AgAl5Co2Cu2 (Cm); EAM (force field) (remark: doubtful: it relaxed to a cell whose proportions differ from the given one's by over 8%; without LO-TO splitting); maximum zone-center phonon frequency (no LO-TO splitting) 323 1/cm
CaSb (P63/mmc), (10-10) surface plane, d_slab = 16.4 Å; r²SCAN; calculated E_g 0.00 eV
Ba2Ga6IrRu (Fm-3m), Sn substituting for Ga, 1 out of 24; HSE06 (remark: doubtful: this method may have relaxed the cell to another structure than the given one); density of states N(E) averaged over approximately E_F ± 0.4 eV 0.227 states/eV per atom
Nb2MoCo (P4/mmm), (110) surface, 6.7 Å film; r²SCAN; net spin moment 0.31 μB per atom
lithium hexafluoroplatinate(IV) (P42/mnm), neutral F vacancy (site 1 of 2), 36-atom supercell; PBEsol; total magnetic moment per cell 1 μ_B; maximum local spin moment 0.470 μ_B
ScIn4N5 (Cm), neutral N vacancy (site 2 of 5), 30-atom cell; r2SCAN+rVV10; calculated width of the largest electronic gap close to E_F 1.157 eV; calculated electronic gap between occupied and empty levels 0.000 eV
Mo2Nb2S7Se (Pm), Sb substituting for S (site 2 of 7), 1 out of 14; rVV10; density of states N(E) averaged over approximately E_F ± 0.4 eV 0.541 states/eV per atom
Ag3AuBi4Sr4 (P-43m); AM05; compression modulus 44 GPa
Au2Ti3Zr3 (Pmm2), neutral antisite Zr on the Au sublattice (site 1 of 2), 32-atom supercell; r²SCAN; density of states N(E) averaged over approximately E_F ± 0.4 eV 1.096 states/eV per atom
Al3As5B2 (Imm2), (100) surface plane, d_slab = 5.6 Å; r²SCAN; calculated E_g 0.19 eV
NbO6RuSr2 (Fm-3m); r²SCAN; unit-cell parameter a 7.966 Å
AuPd2Sn4 (R-3m), (10-11) surface plane, d_slab = 11.2 Å; WC; calculated E_g 0.00 eV
C2HfTa (P4/nmm), (110) surface plane, d_slab = 9.0 Å; HSE06; calculated E_g 0.00 eV
Bi2GaIn (I-42d), (110) surface plane, d_slab = 6.9 Å; r2SCAN+rVV10; conduction band minimum below the vacuum level 4.20 eV
HgS2Zn (Pmn21), (110) surface plane, d_slab = 10.6 Å; HSE06; valence band maximum below the vacuum level 6.47 eV
Zr2Br3Cl3 (P-62m); r2SCAN+D3(BJ); unit-cell parameter a 6.613 Å; lattice parameter c 6.172 Å
Ca2In3MgSr2 (R3m); r2SCAN+SOC; density of states N(E) averaged over approximately E_F ± 0.4 eV 0.514 states/eV per atom
CaMgSb2, (100) slab, approximately 9 Å in thickness, {100}-oriented in the parent tetragonal frame, zinc in place of the outermost magnesium; PBEsol; mean NN distance 2.877 Å; z_max − z_min of the atomic positions 7.367 Å; separation between a replacement atom and the closest atom in the rest of the thin film 2.605 Å
Bi3PS3 (P21/m), (010) surface plane, d_slab = 4.1 Å; LDA (remark: doubtful: it includes the strain energy of another functional's geometry); surface energy per unit area 0.46 J/m²
CoFe2Ni4 (I4/mmm), (110) surface plane, d_slab = 3.5 Å; r²SCAN; surface energy per unit area 2.44 J/m²
Mg2O8P2Sr (P-3); PBEsol (remark: doubtful); orientationally averaged effective hole mass (harmonic average) 4.480 m_e
ZrNbCGe (P-3m1), (11-20) surface, 4.9 Å film; HSE06; calculated E_g 0.00 eV
Cd2Hg4S3Se3 (Cm); Stillinger-Weber (force field); atomic volume 26.5 A^3/atom
AuHf (Pmma); r²SCAN; compression modulus 138 GPa